When heavily doped Ge (Fd-3m) with As substituting for 0.463% of the host atoms (2.0×10²⁰ cm⁻³) (periodic array of neutral dopants, at the undoped r2SCAN lattice, no spin-orbit coupling, conduction band edge taken at L) is calculated with TASK on r²SCAN geometries (remark: not checked against measurements; the sampled k-points may miss some valleys), the Fermi level relative to the conduction band minimum is 0.186 eV.